With PET-OMAD-S (machine-learned potential), we obtain for Cd1 Ge1 Si1 Sr1 Zn1 (space group C2, monoclinic) (remark: doubtful: the cell and its end members may not have kept one structure) an energy of mixing ΔE_mix (reference states: SrZn2GeSi and SrCd2GeSi, both in space group I4mm) of 24.38 meV atom⁻¹.